| Compound | Space group | Case | Theory | CBM effective mass [m₀] |
|---|---|---|---|---|
| triclinic PdSe2F2 | No. 2 | - | r²SCAN+rVV10 | 1.20 |
| rhombohedral YbLiS2 | No. 166 | - | DFT (r2SCAN) | 0.44 |
| Al6AsN5 | P31m | - | DFT (PBEsol) | 0.26 |
| cubic BiIrS | No. 198 | under uniaxial strain of -1.2% in the [001] direction | DFT (r2SCAN) | 0.40 |